Calculated properties

| Compound | Space group | Method | Result |
|---|---|---|---|
| Fr2EuAgF6 | Fm-3m | DFT-r2SCAN | per-atom electron population of the occupied F(2p) states 5.7; occupied F 2p band center relative to the valence band maximum -3.48 eV |
| Ba3CaBi2O9 | Immm | DFT-r2SCAN | per-atom electron population of the occupied Ba(5p) states 5.9; occupied Ba 5p band center relative to the valence band maximum -10.80 eV; per-atom electron population of the occupied Bi(6s) states 0.9; occupied Bi 6s band center relative to the valence band maximum -8.42 eV; per-atom electron population of the occupied Bi(6p) states 1.1; occupied Bi 6p band center relative to the valence band maximum -3.72 eV |
| LaCu2In5 | Immm | DFT-r2SCAN | per-atom electron population of the occupied La(5d) states 2.1; occupied La 5d band centre relative to E_F -2.22 eV; per-atom electron population of the occupied La(4f) states 0.2; occupied La 4f band centre relative to E_F -1.22 eV; per-atom electron population of the occupied Cu(3d) states 9.7; occupied Cu 3d band centre relative to E_F -3.62 eV |
| alpha-HgI2 | P42/nmc | r2SCAN+rVV10 | per-atom electron population of the occupied Hg(5d) states 10; occupied Hg 5d band center relative to the valence band maximum -6.30 eV; per-atom electron population of the occupied I(5p) states 5.4; occupied I 5p band center relative to the valence band maximum -1.66 eV |
| Sr2N2Br | C2/c | DFT-r2SCAN | per-atom electron population of the occupied N(2p) states 4.0; occupied N 2p band center relative to the valence band maximum -4.45 eV; per-atom electron population of the occupied Br(4p) states 5.7; occupied Br 4p band center relative to the valence band maximum -5.25 eV |
| C17H18N2O | P-1 | r2SCAN+rVV10 | per-atom electron population of the occupied C(2p) states 2.8; occupied C 2p band center relative to the valence band maximum -5.41 eV; per-atom electron population of the occupied H(1s) states 0.7; occupied H 1s band center relative to the valence band maximum -6.26 eV; per-atom electron population of the occupied O(2p) states 4.7; occupied O 2p band center relative to the valence band maximum -3.60 eV |
| Li2UV2S6 | C2/m | DFT-r2SCAN | per-atom electron population of the occupied U(6d) states 2.7; per-atom electron population of the occupied U(5f) states 2.8; occupied U 5f band center relative to the valence band maximum -1.16 eV; per-atom electron population of the occupied V(3d) states 3.7; occupied V 3d band center relative to the valence band maximum -1.72 eV; per-atom electron population of the occupied S(3p) states 4.7 |
| fcc Ag | - | DFT-r2SCAN | per-atom electron population of the occupied Ag(4d) states 9.9; occupied Ag 4d band centre relative to E_F -4.76 eV |
| La2Rh2Al3 | C2/m | DFT-r2SCAN | per-atom electron population of the occupied La(5d) states 2.2; occupied La 5d band centre relative to E_F -2.26 eV; per-atom electron population of the occupied La(4f) states 0.2; occupied La 4f band centre relative to E_F -1.72 eV; per-atom electron population of the occupied Rh(4d) states 8.4; occupied Rh 4d band centre relative to E_F -2.75 eV |
| Ba5Nd8Mn4O21 | I4/m | r2SCAN+U | per-atom electron population of the occupied O(2p) states 5.0; occupied O 2p band center relative to the valence band maximum -3.09 eV |
| BiGeF7 | P21 | DFT-r2SCAN | per-atom electron population of the occupied Bi(6s) states 1.9; occupied Bi 6s band center relative to the valence band maximum -6.68 eV; per-atom electron population of the occupied Bi(6p) states 0.9; occupied Bi 6p band center relative to the valence band maximum -4.03 eV; per-atom electron population of the occupied Ge(4s) states 0.5; occupied Ge 4s band center relative to the valence band maximum -7.47 eV |
| TiMoB2 | Pmc21 | DFT-r2SCAN | per-atom electron population of the occupied Ti(3d) states 2.8; occupied Ti 3d band centre relative to E_F -2.58 eV; per-atom electron population of the occupied Mo(4d) states 5.2; occupied Mo 4d band centre relative to E_F -3.14 eV; per-atom electron population of the occupied B(2p) states 2.5; occupied B 2p band centre relative to E_F -4.43 eV |
| BaPtGa3 | Cmcm | DFT-r2SCAN | per-atom electron population of the occupied Ga(4p) states 2.2; occupied Ga 4p band centre relative to E_F -3.00 eV |
| HoRhGe | Pnma | DFT-r2SCAN | per-atom electron population of the occupied Ho(5d) states 2.1; occupied Ho 5d band centre relative to E_F -2.63 eV; per-atom electron population of the occupied Rh(4d) states 8.3; occupied Rh 4d band centre relative to E_F -2.74 eV; per-atom electron population of the occupied Ge(4s) states 1.3; occupied Ge 4s band centre relative to E_F -9.25 eV |
| MnCuAuZn | F-43m | DFT-r2SCAN | per-atom electron population of the occupied Mn(3d) states 5.6; occupied Mn 3d band centre relative to E_F -3.31 eV; per-atom electron population of the occupied Cu(3d) states 9.8; occupied Cu 3d band centre relative to E_F -3.08 eV; per-atom electron population of the occupied Au(5d) states 9.7; occupied Au 5d band centre relative to E_F -5.46 eV |
| VCrRh2 | P4/mmm | DFT-r2SCAN | per-atom electron population of the occupied V(3d) states 3.8; occupied V 3d band centre relative to E_F -2.19 eV; per-atom electron population of the occupied Cr(3d) states 4.9; occupied Cr 3d band centre relative to E_F -2.23 eV; per-atom electron population of the occupied Rh(4d) states 8.3; occupied Rh 4d band centre relative to E_F -3.25 eV |
| Sr2Pd4SnBi3 | P-4m2 | r2SCAN+rVV10 | per-atom electron population of the occupied Pd(4d) states 9.4; occupied Pd 4d band centre relative to E_F -3.11 eV; per-atom electron population of the occupied Sn(5s) states 1.6; occupied Sn 5s band centre relative to E_F -7.33 eV; per-atom electron population of the occupied Sn(5p) states 2.9; occupied Sn 5p band centre relative to E_F -2.80 eV |
| Rb3Ca2PaS6 | C2/m | r2SCAN+rVV10 | per-atom electron population of the occupied Rb(4p) states 6.0; occupied Rb 4p band center relative to the valence band maximum -9.84 eV; per-atom electron population of the occupied Pa(6d) states 2.8; per-atom electron population of the occupied Pa(5f) states 1.7; occupied Pa 5f band center relative to the valence band maximum -0.60 eV; per-atom electron population of the occupied S(3p) states 5.0 |
| K2Ba3I8 | C2/m | r2SCAN+rVV10 | per-atom electron population of the occupied K(3p) states 6.0; occupied K 3p band center relative to the valence band maximum -12.55 eV; per-atom electron population of the occupied Ba(5p) states 6.0; occupied Ba 5p band center relative to the valence band maximum -11.88 eV; per-atom electron population of the occupied I(5p) states 5.8; occupied I 5p band center relative to the valence band maximum -0.77 eV |
| Ta6NiRh5 | Immm | DFT-r2SCAN | per-atom electron population of the occupied Ta(5d) states 3.9; occupied Ta 5d band centre relative to E_F -2.65 eV; per-atom electron population of the occupied Ni(3d) states 8.8; occupied Ni 3d band centre relative to E_F -2.14 eV; per-atom electron population of the occupied Rh(4d) states 8.2; occupied Rh 4d band centre relative to E_F -3.22 eV |
| C14H10FNOS | P-1 | r2SCAN+rVV10 | per-atom electron population of the occupied N(2p) states 3.6; occupied N 2p band center relative to the valence band maximum -3.94 eV; per-atom electron population of the occupied S(3p) states 3.9; occupied S 3p band center relative to the valence band maximum -3.74 eV; per-atom electron population of the occupied F(2p) states 5.3; occupied F 2p band center relative to the valence band maximum -6.44 eV |
| Ra2NiN2 | I4/mmm | DFT-r2SCAN | per-atom electron population of the occupied Ni(3d) states 8.4; occupied Ni 3d band center relative to the valence band maximum -1.96 eV; per-atom electron population of the occupied N(2p) states 4.6; occupied N 2p band center relative to the valence band maximum -1.74 eV |
| La2ZnAl7 | P-4m2 | DFT-r2SCAN | per-atom electron population of the occupied La(5d) states 2.3; occupied La 5d band centre relative to E_F -2.53 eV; per-atom electron population of the occupied La(4f) states 0.2; occupied La 4f band centre relative to E_F -1.46 eV; per-atom electron population of the occupied Zn(3d) states 9.9; occupied Zn 3d band centre relative to E_F -7.88 eV |
| KRaGdWO6 | F-43m | DFT-r2SCAN | per-atom electron population of the occupied K(3p) states 6.0; occupied K 3p band center relative to the valence band maximum -11.72 eV; per-atom electron population of the occupied Gd(5d) states 1.3; occupied Gd 5d band center relative to the valence band maximum -2.59 eV; per-atom electron population of the occupied Gd(4f) states 7.1; occupied Gd 4f band center relative to the valence band maximum -2.12 eV |
| Ca3Ga2Sn4 | C2/m | DFT-r2SCAN | per-atom electron population of the occupied Sn(5p) states 3.2; occupied Sn 5p band centre relative to E_F -1.96 eV |
| perovskite TlCoF3 | - | r2SCAN+U | per-atom electron population of the occupied F(2p) states 5.7; occupied F 2p band center relative to the valence band maximum -3.56 eV |
| TaCo2B2 | I4/mmm | DFT-r2SCAN | per-atom electron population of the occupied Ta(5d) states 3.8; occupied Ta 5d band centre relative to E_F -3.73 eV; per-atom electron population of the occupied Co(3d) states 7.8; occupied Co 3d band centre relative to E_F -2.38 eV; per-atom electron population of the occupied B(2p) states 2.7; occupied B 2p band centre relative to E_F -4.58 eV |
| ScNbSnC | P63mc | DFT-r2SCAN | per-atom electron population of the occupied Sc(3d) states 1.9; occupied Sc 3d band centre relative to E_F -2.61 eV; per-atom electron population of the occupied Nb(4d) states 4.1; occupied Nb 4d band centre relative to E_F -3.10 eV; per-atom electron population of the occupied Sn(5s) states 1.4; occupied Sn 5s band centre relative to E_F -7.72 eV |
| Rb4ScPu3Se8 | R-3m | r2SCAN+rVV10 | per-atom electron population of the occupied Rb(4p) states 6.0; occupied Rb 4p band center relative to the valence band maximum -11.56 eV; per-atom electron population of the occupied Sc(3d) states 1.5; per-atom electron population of the occupied Pu(6d) states 2.0; per-atom electron population of the occupied Pu(5f) states 5.3; occupied Pu 5f band center relative to the valence band maximum -0.74 eV |
| ScCu | Cmcm | DFT-r2SCAN | per-atom electron population of the occupied Sc(3d) states 1.9; occupied Sc 3d band centre relative to E_F -1.77 eV; per-atom electron population of the occupied Cu(3d) states 9.7; occupied Cu 3d band centre relative to E_F -3.53 eV |
| CoSeO3·H2O | P21/c | r2SCAN+U+rVV10 | per-atom electron population of the occupied Co(3d) states 7.2; occupied Co 3d band center relative to the valence band maximum -2.39 eV; per-atom electron population of the occupied H(1s) states 0.4; occupied H 1s band center relative to the valence band maximum -7.80 eV; per-atom electron population of the occupied Se(4p) states 2.1; occupied Se 4p band center relative to the valence band maximum -5.26 eV |
| V4WRu | Cmmm | DFT-r2SCAN | per-atom electron population of the occupied V(3d) states 3.9; occupied V 3d band centre relative to E_F -1.75 eV; per-atom electron population of the occupied W(5d) states 5.2; occupied W 5d band centre relative to E_F -2.32 eV; per-atom electron population of the occupied Ru(4d) states 7.3; occupied Ru 4d band centre relative to E_F -3.15 eV |